Calculated properties

At the HSE06 at r2SCAN's lattice level, hydrogen in an interstitial position next to a tantalum atom occupying a hafnium lattice site in ferroelectric orthorhombic hafnia (defect charge -2, C1 point symmetry) shows a bond length H-Ta (at the defect) of 1.781 Å.